melt-quenched amorphous Ga$_{29.9}$Sn$_{8.4}$O$_{61.7}$ by r2SCAN meta-GGA (remark: a learned potential made the glass) => ε$_{s}$ 12.5
amorphous Hf88Al7Si5 oxide by r2SCAN meta-GGA (remark: a learned potential made the glass) => ε$_{s}$ 17.1